Computed values

r2SCAN+rVV10 with HSE06 band edges predicts that I on S's site in 2H-MoS2 in P63/mmc (with the pure elements as reservoirs) (remark: not converged with the cell's size; not checked against measurements) has a formation energy with Fermi level in mid gap of 2.26 eV and a most stable charge with Fermi level in mid gap of 1 e.